Simulation summary

HSEsol gives gamma-AgI a calculated lowest direct bandgap of 2.35 eV and a D_calc of 5.69 g/cm³. Measurements on AgI (F-43m) find a band gap of 2.8 eV (zincblende) and a density of 5.683 g/cm³ (miersite (α), 303 K).
r²SCAN+U gives Ni₃Se₄O₁₀Cl₂ (C2/m) a calculated lowest direct bandgap of 3.63 eV.